Calculated properties

crystal  symmetry  method  result
rhombohedral Rb2MnZr3O8  R3m, No. 160  r2SCAN+U  electron density of states mass 4.1 m_e; effective density of conduction states at 300 K 2.1e+20 per cm³; distance to the next conduction band of its spin 0.00 eV; hole mass 5.9 m_e; hole density of states mass 9.5 m_e; effective density of valence states at 300 K 7.3e+20 per cm³
monoclinic RbCoVCl6  C2, No. 5  r2SCAN+U+rVV10  electron density of states mass 6.1 m_e; effective density of conduction states at 300 K 3.8e+20 per cm³; distance to the next conduction band of its spin 1.26 eV; distance to the conduction bottom of the other spin 1.22 eV; hole mass 8.8 m_e; hole density of states mass 4.3 m_e